Calculated properties

GaN (wurtzite), Zn content 4.17% and Si content 4.17% of cation sites, zero external stress, random alloy modelled by one Ga44Zn2Si2N48 SQS by r²SCAN+rVV10 (remark: the same calculation in HSE06 missed its lab check) → calculated VBM–CBM gap (counting any defect levels) 2.22 eV
Ru(0001) (clean surface), reaction [S]* + Hf(NMe2)4 → NMe2* + [S]Hf(NMe2)3* (Hf(NMe2)4 = tetrakis(dimethylamido)hafnium) at a full inhibitor layer of benzenethiol (bound by PhSH → C6H5* + S* + ½ H2; 1.9 per nm²), simulation cell cross-section 1.57 nm² by r²SCAN+rVV10 (remark: not checked against measurements) → E(adsorbed products) − E(separated reactants) 0.69 eV, reaction energy from the separated reactants to the separated products 4.10 eV
amorphous multicomponent oxide with In, Ga and Zn cations in a mole ratio of 1:3:6, Ga atom (with a share of the trapped electrons; neighbours O at 1.86, 1.89 and 1.91 Å; nearest metal Ga at 2.50 Å; 1.34 Å from the defect) at an O vacancy (charge 0; the missing O was bonded to 2 Ga and 1 Zn; nearest metals Ga at 1.3 Å, Ga at 1.7 Å, Zn at 2.3 Å, Ga at 3.1 Å and Zn at 3.1 Å) by r²SCAN ΔSCF (remark: not checked against measurements; a learned potential made the glass) → gallium 2p core-level binding energy minus its mean value in the film without defects -0.33 eV
ζ-niobium pentoxide, P_i defect, growth conditions chosen to minimise the dopant's formation energy, P chemical potential -1 eV referenced to the element by r²SCAN with HSE06 band edges (remark: a lower state may be missing; not checked against measurements) → formation energy (charge +4, Fermi level at VBM) -10.27 eV
gas-phase dissociation InCpMe2 → InMe2 + Cp by ωB97M-V//ωB97X-D3(BJ) (remark: not checked against measurements) → bond dissociation energy D_0 2.58 eV
monoclinic HfO2 (P21/c), Mg on Hf's site next to a vacancy of O, charge -1, spin 1/2, on the O site with 3 Hf at a mean 2.08 Å, about C1 symmetry, nucleus: O with 3 Hf at 2.08 to 2.21 Å and 1 Mg at 2.33 Å, 4.43 Å from the atom with the most spin by DD-PBE0 on HSE06 geometries → ¹⁷O A_iso -14.2 MHz, axial component of the ¹⁷O hyperfine tensor, (A∥ − A_iso)/2 -4.08 MHz, ¹⁷O quadrupolar coupling constant C_Q 1.49 MHz, atomic spin population (Voronoi partitioning) 0.050 electrons
amorphous InZnO_x (In/Zn = 1/3), In atom (neighbours O at 2.19, 2.19, 2.20, 2.21, 2.29 and 2.30 Å; nearest metal Zn at 2.85 Å; 3.41 Å from the defect) at interstitial H (charge 0; as H on metal; nearest metals Zn at 1.9 Å, Zn at 2.2 Å, Zn at 2.7 Å, Zn at 2.7 Å and Zn at 2.9 Å) by LAK on r²SCAN geometries (remark: a learned potential made the glass; the isotropic part lacks core polarization; this form is never the stable one in HSE06) → isotropic ¹¹⁵In HFCC -52.4 MHz, weakest principal hyperfine coupling to the indium-115 nucleus -51.1 MHz, intermediate-magnitude principal value of the ¹¹⁵In hyperfine tensor -52.6 MHz, principal value of A(¹¹⁵In) with the largest magnitude -53.3 MHz
fully strained (unrelaxed in-plane) epitaxial Mg layer on V(100), 2 monolayers by r²SCAN+rVV10 (remark: the slab's magnetism may be an artefact) → work function Φ 3.67 eV, d_min between first-ML atoms and substrate V 2.92 Å, unsigned Hirshfeld spin moment per atom in the outermost layer 0.00 μB
otherwise H-terminated Si(110), band of the rock of SiH3 bonded to Ge (2 modes per cell) at the reacting site after the step SiH4(g) → SiH3* + H* (at two bonded surface atoms (bare Ge and bare Ge)), supercell cross-section 1.3 nm² by r²SCAN+rVV10 (remark: not checked against measurements; this method's intensities are noisy on Si and Ge, and weak ones by twofold or more; the product may have lower forms) → IR intensity per cell with the field normal to the surface 0.7 km/mol
amorphous InGaZnO4 of low density (5.53 g/cm³), In atom (neighbours O at 2.06, 2.09, 2.30, 2.35 and 2.38 Å; H at 1.92 Å; nearest metal Zn at 3.14 Å; 1.92 Å from the defect) at an O vacancy holding two H (charge +2; as one H on metal and a hydroxyl; the missing O was bonded to 2 In and 1 Zn; nearest metals In at 2.1 Å, In at 2.1 Å, Zn at 2.6 Å, Zn at 3.6 Å and Zn at 3.6 Å) by HSE06 on r²SCAN geometries (remark: such values missed their lab check, which had only other elements; a learned potential made the glass; the sign means little, as η is near 1) → ¹¹⁵In quadrupolar coupling constant C_Q 253 MHz, asymmetry parameter of the nuclear quadrupole interaction 0.97
a single Co adatom on one layer of pseudomorphic Ni on Co(0001) by r²SCAN+rVV10 (remark: this method missed its lab check on metal adatoms; the added element's arrangement is assumed) → adsorption energy relative to the free atom (negative = bound) -3.493 eV
gas-phase reaction TiI4 + H2S → TiI3(SH) + HI by r²SCAN-D4//PBE0-D3(BJ) (remark: not checked against measurements; the barrier from the reactants' complex may be much higher) → one-step activation enthalpy at 298 K relative to the separated reactants 68.9 kJ mol⁻¹